{"compound": "tetragonal Zr2Pt3PdSi4", "space_group": "P-4m2, tetragonal", "system": "neutral palladium vacancy (V_Pd), calculated in a cell of 40 atoms", "method": "PBEsol", "density of states within about 0.4 eV of the Fermi energy [states/eV per atom]": 0.367}
{"compound": "rhombohedral Hf2ZrTiN4", "space_group": "R-3m, rhombohedral", "method": "r²SCAN+D3(BJ)-ATM", "density of states within about 0.4 eV of the Fermi energy [states/eV per atom]": 0.327}
{"compound": "tetragonal La2RhAu3Zn4", "space_group": "P-4m2, tetragonal", "system": "neutral zinc vacancy (V_Zn) (site 1 of 3), calculated in a cell of 30 atoms", "method": "r²SCAN+SOC", "density of states within about 0.4 eV of the Fermi energy [states/eV per atom]": 0.567}
{"compound": "rhombohedral CaPtAl2", "space_group": "R3m, rhombohedral", "method": "vdW-DF-cx", "density of states within about 0.4 eV of the Fermi energy [states/eV per atom]": 0.409}
{"compound": "Pd5Cu2Sb", "space_group": "C2/m", "method": "PBEsol", "density of states within about 0.4 eV of the Fermi energy [states/eV per atom]": 0.428}
{"compound": "rhombohedral VMo6", "space_group": "R-3m, rhombohedral", "method": "r²SCAN", "density of states within about 0.4 eV of the Fermi energy [states/eV per atom]": 0.521}
{"compound": "SrScAs", "space_group": "I4/mmm", "method": "PBEsol", "density of states within about 0.4 eV of the Fermi energy [states/eV per atom]": 1.085}
{"compound": "Nb2CP MAX phase", "method": "r²SCAN", "density of states within about 0.4 eV of the Fermi energy [states/eV per atom]": 0.322}
{"compound": "Sc5SnBi4", "space_group": "I4/m", "method": "HSE06", "density of states within about 0.4 eV of the Fermi energy [states/eV per atom]": 0.235}
{"compound": "triclinic Ru2RhCo2Al5", "space_group": "P1, triclinic", "system": "platinum dopant on a cobalt site (Pt_Co) (14-fold site), on 1 of 6 sublattice sites", "method": "HSE06", "density of states within about 0.4 eV of the Fermi energy [states/eV per atom]": 0.178}
{"compound": "Ti2GaN MAX phase", "system": "indium dopant on a titanium site (In_Ti), on 1 of 16 sublattice sites", "method": "r²SCAN", "density of states within about 0.4 eV of the Fermi energy [states/eV per atom]": 0.431}
{"compound": "tetragonal Ir5GaAl4", "space_group": "P4/mmm, tetragonal", "system": "neutral iridium antisite on the aluminum site (Ir_Al) (site 2 of 2), calculated in a cell of 40 atoms", "method": "EV93", "density of states within about 0.4 eV of the Fermi energy [states/eV per atom]": 0.408}
{"compound": "trigonal NaTlSbCl6", "space_group": "P312, trigonal", "method": "r²SCAN-L", "density of states within about 0.4 eV of the Fermi energy [states/eV per atom]": 0.292}
{"compound": "D03 Fe3Ga", "system": "zinc dopant on a gallium site (Zn_Ga), on 1 of 8 sublattice sites", "method": "r²SCAN", "density of states within about 0.4 eV of the Fermi energy [states/eV per atom]": 0.732, "spin polarisation of the electronic states near the Fermi level [%]": -55.00, "net spin magnetization integrated over the cell [μB]": 61.81, "maximum atom-resolved spin moment [μB]": 2.783}
{"compound": "V3Al", "space_group": "P4/mmm", "method": "PBEsol", "density of states within about 0.4 eV of the Fermi energy [states/eV per atom]": 0.864}
{"compound": "tetragonal YbRu2Si2", "space_group": "I4/mmm, tetragonal", "method": "HSE06", "density of states within about 0.4 eV of the Fermi energy [states/eV per atom]": 0.460}